Computed values

Within ωB97M-V/C-PCM//B3LYP-D4 with no outer waters, the aqueous half-reaction [WO(OH)(H2O)4]²⁺ + H⁺ + e⁻ ⇌ [W(OH)2(H2O)4]²⁺ (remark: the same calculation in ωB97M-V/SMD missed its lab check) is found to have a standard reduction potential vs. SHE of -0.28 V.

the aqueous half-reaction [Cu(NH2OH)(H2O)5]²⁺ + e⁻ ⇌ [Cu(NH2OH)(H2O)3]⁺ + 2 H2O (ligand, in any protonation state: hydroxylamine) was studied in r2SCAN-D4/SMD//B3LYP-D4 with 12 explicit outer waters (remark: the method's mean absolute error on like measurements is 0.30 V), where its standard reduction potential vs. SHE equals 0.11 V.

Within LC-ωPBE-D3(BJ)/SMD//B3LYP-D4 with no outer waters and a literature proton hydration energy, the aqueous half-reaction [Fe(C5H7O2)(H2O)4]²⁺ + e⁻ ⇌ [Fe(C5H7O2)(H2O)4]⁺ (ligand, in any protonation state: acetylacetonate) (remark: the same calculation in ωB97M-V/SMD missed its lab check; the method's mean absolute error on like measurements is 0.44 V) is found to have a standard reduction potential vs. SHE of 1.23 V.

Within ωB97M-V/SMD//B3LYP-D4 with 12 explicit outer waters plus a DLPNO-CCSD(T) correction found without them, the aqueous ([PtCl3(OH)2(H2O)]⁻ + 2 H⁺)/([PtCl3(H2O)]⁻ + 2 H2O) half-cell (n = 2) (remark: the method's mean absolute error on like measurements is 0.09 V; a species may have a lower form) is found to have a standard reduction potential vs. SHE of 1.15 V.

the aqueous half-reaction [Cu(C2H8N2)2(H2O)]²⁺ + e⁻ ⇌ [Cu(C2H8N2)2]⁺ + H2O (ligand, in any protonation state: ethylenediamine) was studied in ωB97M-V/SMD//B3LYP-D4 with 12 explicit outer waters (remark: the method's mean absolute error on like measurements is 0.19 V), where its standard reduction potential vs. SHE equals -0.43 V.

Within ωB97M-V/SMD//B3LYP-D4 with no outer waters, the aqueous half-reaction [CrO2Cl2(OH)]⁻ + H2O + 3 H⁺ + 3 e⁻ ⇌ [CrCl2(OH)2(H2O)2]⁻ (remark: this method missed its lab check; the method's mean absolute error on like measurements is 0.49 V) is found to have a standard reduction potential vs. SHE of 1.58 V.

Within r2SCAN-D4/SMD//B3LYP-D4 with no outer waters and a literature proton hydration energy, the aqueous half-reaction [Co(NH3)6]³⁺ + e⁻ ⇌ [Co(NH3)6]²⁺ (remark: the same calculation in ωB97M-V/SMD missed its lab check; the method's mean absolute error on like measurements is 0.26 V) is found to have a standard reduction potential vs. SHE of -0.29 V.

Within PBE0-D3(BJ)/SMD//B3LYP-D4 with 12 explicit outer waters, the aqueous half-reaction [MoOF2(OH)(H2O)2] + e⁻ ⇌ [MoF2(OH)3(H2O)]⁻ (remark: the method's mean absolute error on like measurements is 0.19 V) is found to have a standard reduction potential vs. SHE of -0.52 V.